compound & case & theory & remark & result \\
\hline
CH3N(CH2)CH3 + O → CH3N(CH2)CH2 + OH reaction with all species adsorbed on Mo(110) & - & optB88-vdW//rev-vdW-DF2 & not checked against measurements & reaction energy (each species adsorbed separately) 0.71 eV \\
Ru (0001), bare & reaction RuO4 → RuO3* + O* at a full inhibitor layer of acetic acid (bound by AcOH → C2H3O2* + ½ H2; 7.6 per nm²), cell footprint 1.57 nm² & optB88-vdW//r²SCAN+rVV10 & not checked against measurements; the inhibitors move aside, over an unknown barrier & reaction energy (from the separated reactants to the adsorbed products) 0.52 eV \\